Computed values

AuSb2 in Pa-3 by DFT-r2SCAN → root-mean-square Fermi velocity 7.75 10⁵ m/s, plasma frequency along a 4.88 eV, plasma frequency along b 4.88 eV, plasma frequency along c 4.88 eV
AlBeB4 in P6/mmm by DFT-r2SCAN → root-mean-square Fermi velocity 13.96 10⁵ m/s
ZrGe2 in Cmcm by DFT-r2SCAN → root-mean-square Fermi velocity 5.70 10⁵ m/s, ratio of the middle to the lowest plasma frequency 1.8
ZnCaSiH in P4/nmm by DFT-r2SCAN → root-mean-square Fermi velocity 7.17 10⁵ m/s, ratio of the middle to the lowest plasma frequency 1.7
ZnRh2 in Immm by DFT-r2SCAN → root-mean-square Fermi velocity 3.50 10⁵ m/s, plasma frequency along a 6.15 eV, plasma frequency along b 3.58 eV, plasma frequency along c 4.38 eV
Sn2OF5 in C2 by DFT-r2SCAN → root-mean-square Fermi velocity 7.12 10⁵ m/s, plasma frequency along a 3.52 eV, plasma frequency along b 3.01 eV, plasma frequency along c 3.20 eV
RuY4Ge8 in P-1 by DFT-r2SCAN → root-mean-square Fermi velocity 2.92 10⁵ m/s, ratio of the middle to the lowest plasma frequency 1.1
Ga3Ti in I4/mmm by DFT-r2SCAN → root-mean-square Fermi velocity 6.37 10⁵ m/s, plasma frequency along a 4.74 eV, plasma frequency along b 4.74 eV, plasma frequency along c 3.14 eV